Simulation summary

[r2SCAN+rVV10] polar orthorhombic HfO₂ (space group 29) with cation-site Sr at 6.25% and compensating O vacancies on 3.12% of the O sublattice, on a (001) polar-phase template at +2% epitaxial strain, in its own energetically favored orientation, one Hf₃₀Sr₂O₆₂ quasirandom configuration: mean Bader charge on Sr atoms = 1.60 e, mean Bader charge on Hf atoms = 2.72 e, mean Bader charge on O atoms = -1.37 e